DFT results

OH-terminated amorphous HfO2 (6.7 OH nm⁻²), reaction O-H* + Hf(MeCp)2Me2 → O-Hf(MeCp)2Me* + CH4 (Hf(MeCp)2Me2 = dimethylbis(methylcyclopentadienyl)hafnium) at a full inhibitor layer of aniline (bound by aniline + OH* → C6H6N* + H2O; 4.2 per nm²), 1.19 nm² cell, gas at 10 Pa by transition-state theory on ωB97M-V//r2SCAN+rVV10 (remark: not checked against measurements; crowded by its periodic images; from a constrained structure, not a true saddle; one patch of a glass that a learned potential made; with estimated vibrations) => common logarithm of the forward reaction rate coefficient (per second, from the adsorbed state) at 250 °C -37.3
amorphous WO3 surface bearing 4.1 OH groups per square nanometer, a model of the native oxide on W metal, reaction Ru(tmm)(CO)3 → C7H5O3Ru* + H* (by C-H scission; Ru(tmm)(CO)3 = tricarbonyl(trimethylenemethane)ruthenium), 1.46 nm² cell, gas at 10 Pa by transition-state theory on rev-vdW-DF2//r2SCAN+rVV10 (remark: this method missed its lab check on sticking probabilities; one patch of a glass that a learned potential made; with estimated vibrations) => common logarithm of the forward reaction rate coefficient (per second, from the adsorbed state) at 250 °C -5.0
OH-terminated amorphous Al2O3 (7.2 OH nm⁻²), reaction Ru(tmm)(CO)3 → Ru(tmm)(CO)2* + CO (Ru(tmm)(CO)3 = tricarbonyl(trimethylenemethane)ruthenium) at a full inhibitor layer of butylphosphonic acid (bound by BuPO3H2 + OH* → PC4H10O3* + H2O; 5.4 per nm²), 1.11 nm² cell, gas at 10 Pa by transition-state theory on ωB97M-V//r2SCAN+rVV10 (remark: not checked against measurements; a structure isn't fully relaxed; a surface atom is drawn up, over an unknown barrier; from a constrained structure, not a true saddle; one patch of a glass that a learned potential made; the reference layer relaxed to a lower form; the slab has a lower form; with estimated vibrations) => common logarithm of the forward reaction rate coefficient (per second, from the adsorbed state) at 250 °C -135.1
clean (110) surface of tungsten, reaction SiH2I2 → SiH2I* + I* at a full inhibitor layer of (dimethylamino)trimethylsilane (bound by SiMe3(NMe2) → SiC5H14N* + ½ H2; 2.0 per nm²), 1.48 nm² cell, gas at 10 Pa by transition-state theory on optB88-vdW//r2SCAN+rVV10 (remark: not checked against measurements; from a constrained structure, not a true saddle; the inhibitors move aside, over an unknown barrier; the top may be a constrained point on the way into the layer; with estimated vibrations) => common logarithm of the forward reaction rate coefficient (per second, from the adsorbed state) at 400 °C 6.3
amorphous Si3N4 film surface with NH2 and NH site densities of 4.3 and 4.3 nm⁻², respectively, reaction [C4H7O2]* + HfCl4 → Cl* + [C4H7O2]HfCl3 at a full inhibitor layer of butanoic acid (bound by nPrCOOH + NH2* → C4H7O2* + NH3; 4.3 per nm²), less one molecule per cell,, 1.16 nm² cell, gas at 10 Pa by transition-state theory on ωB97M-V//r2SCAN+rVV10 (remark: not checked against measurements; an unconfirmed saddle; its edge-sharing tetrahedra may be unusually reactive; one patch of a glass that a learned potential made; the slab has a lower form; with estimated vibrations) => common logarithm of the forward reaction rate coefficient (per second, from the adsorbed state) at 250 °C -6.3
amorphous SiO2 with 4.1 OH per nm², reaction O-H* + MoOCl4 → O-MoOCl3* + HCl at a full inhibitor layer of ethanol (bound by EtOH + OH* → C2H5O* + H2O; 3.4 per nm²), 1.45 nm² cell, gas at 10 Pa by transition-state theory on optB88-vdW//r2SCAN+rVV10 (remark: not checked against measurements; one patch of a glass that a learned potential made; the slab has a lower form; with estimated vibrations) => common logarithm of the forward reaction rate coefficient (per second, from the adsorbed state) at 400 °C -1.6
clean (111) surface of copper, reaction HfCp(NMe2)3 → C11H22HfN3* + H* (by C-H scission; HfCp(NMe2)3 = (cyclopentadienyl)tris(dimethylamido)hafnium) at a full inhibitor layer of ethanol (bound by EtOH → C2H5O* + ½ H2; 4.7 per nm²), less one molecule per cell,, 1.48 nm² cell, gas at 10 Pa by transition-state theory on optB88-vdW//r2SCAN+rVV10 (remark: not checked against measurements; the inhibitors move aside, over an unknown barrier; with estimated vibrations) => common logarithm of the forward reaction rate coefficient (per second, from the adsorbed state) at 250 °C 1.3
disordered RuO2 layer on Ru(0001), with 3.8 OH per nm² (a model of ruthenium's native oxide), reaction Hacac → acac* + H* (by O-H scission; Hacac = acetylacetone (enol)), 1.57 nm² cell, gas at 10 Pa by transition-state theory on rev-vdW-DF2//r2SCAN+rVV10 (remark: this method missed its lab check on sticking probabilities; a lower path may exist; its electronic state is in doubt; one patch of a glass that a learned potential made) => common logarithm of the forward reaction rate coefficient (per second, from the adsorbed state) at 250 °C 9.5